DFT results

With DFT-HSE06, we obtain for intermetallic SrLuZn2Ga2 (P-3m1) a computed band gap E_g of 0.00 eV.
Calculations on intermetallic NiBi2 (C2/m) (under uniaxial strain of +1.6% in the [001] direction) with PBEsol+DMFT yield a computed band gap E_g of 0.00 eV.
Calculations on Ca2PdH4 (calcium palladium hydride) (I4/mmm) with DFT-PBEsol yield a computed band gap E_g of 0.39 eV.
With HSE03, we obtain for AgCuV2O4 (silver copper vanadium oxide) (P-6m2) (remark: doubtful: it relaxed to a cell whose proportions differ from the given one's by over 8%) a computed band gap E_g of 1.60 eV.
With DFT (LDA), we obtain for intermetallic VWTiRu (F-43m) a computed band gap E_g of 0.00 eV.
Calculations on PbGeSi6 (Amm2) with DFT-PBEsol yield a computed band gap E_g of 0.00 eV.
With N12-SX, we obtain for BaSr3O4 (Pm-3m) (at 2 GPa) a computed band gap E_g of 3.96 eV.
Calculations on YAlN2 (yttrium aluminum nitride) (P3m1) (under uniaxial strain of +1.5% in the [1-100] direction) with QSGW yield a computed band gap E_g of 3.43 eV.
When SrTa2O6 (orthorhombic, Pnma) is measured, the band gap is 4.4 eV. With DFT-PBEsol, we obtain for SrTa2O6 (P4/mmm) a computed band gap E_g of 2.08 eV.
Calculations on rhombohedral perovskite NbKO3 (+1% isotropic strain within the (0001) plane) with TASK yield a computed band gap E_g of 3.27 eV.
Calculations on KAuSe2O8 (P-1) with DFT-HSE06 yield a computed band gap E_g of 3.81 eV.
With DFT-HSE06, we obtain for Cd3Ba3SbAs2H3 (R3) a computed band gap E_g of 1.72 eV.
With DFT-HSE06, we obtain for MoNbAl2 (P4/mmm) (on the lattice of TiNbAl2) a computed band gap E_g of 0.00 eV.
With WC, we obtain for LiLaS2 (lithium lanthanum sulfide) (P-3m1) a computed band gap E_g of 2.00 eV.
With DSH, we obtain for Ti2HfSiO8 (Imm2) a computed band gap E_g of 4.19 eV.
Calculations on YRu2Ge2 (I4/mmm) (on the lattice of CaRu2Ge2) with DFT-HSE06 yield a computed band gap E_g of 0.00 eV.